Simulation summary

formula & symmetry & case & method & computed widest DOS gap near the Fermi level E$_{F}$ [eV] & computed energy separation between the highest filled and lowest empty states [eV] \\
\hline
CaSn$_{2}$S$_{3}$ & I4/mmm & Al$_{\mathrm{Sn}}$ defect, substituted fraction x = 1/10 & r2SCAN & 0.281 & 0.000 \\